Q: What does DFT-r2SCAN give for orthorhombic Li4BaN2 [Pmmm, orthorhombic]?
A: The ⁷Li NQR frequency is 0.395 MHz and the lithium-7 quadrupolar coupling is 0.790 MHz.